Simulation summary

2H-AlN, Ca substitutional on Al next to a Sc substitutional on Al, charge +1, spin 1, about Cs symmetry, nucleus: N with 3 Al at 1.90 to 1.94 Å and 1 Ca at 2.22 Å, with the most spin, mean of 2 alike
functional: PBEsol on HSE06 geometries
isotropic ¹⁴N hyperfine coupling a: 7.47 MHz
axial ¹⁴N hyperfine coupling b (A∥ = a + 2b): 12.6 MHz
quadrupole coupling eQVzz/h of ¹⁴N: 3.29 MHz
net spin on the atom (in its Voronoi cell): 0.540 electrons

wurtzite GaN in P6<sub>3</sub>mc, B substitutional on Ga next to a F substitutional on N, charge +1, spin 1/2, about C1 symmetry, nucleus: N with 4 Ga at 1.93 to 1.95 Å, 1.95 Å from the atom with the most spin
functional: hybrid DFT (HSE06)
remark: this charge is never the stable one
isotropic ¹⁴N hyperfine coupling a: 35.0 MHz
axial ¹⁴N hyperfine coupling b (A∥ = a + 2b): 3.11 MHz
quadrupole coupling eQVzz/h of ¹⁴N: 0.10 MHz
field-gradient asymmetry η: 0.69
net spin on the atom (in its Voronoi cell): 0.072 electrons
net s spin on the atom (in its PAW sphere): 0.012 electrons

h-BN in P6<sub>3</sub>/mmc, C substitutional on N next to a C substitutional on N, at the measured lattice, charge +1, spin 1/2, about C2v symmetry, nucleus: N with 3 B at 1.44 Å, 2.59 Å from the atom with the most spin
functional: r2SCAN on HSE06 geometries
remark: in a test radical the isotropic part was over 25% off the all-electron value
isotropic ¹⁴N hyperfine coupling a: 6.52 MHz
axial ¹⁴N hyperfine coupling b (A∥ = a + 2b): 5.58 MHz